Au1 Br1 Cl1 Cs4 I1 in P2/m
functional: HSE06 hybrid DFT
remark: doubtful: it includes the strain energy of another functional's geometry
ΔE_mix vs. P2/m Cs4AuBr2Cl and P2/m Cs4AuI2Cl: -0.973 meV atom⁻¹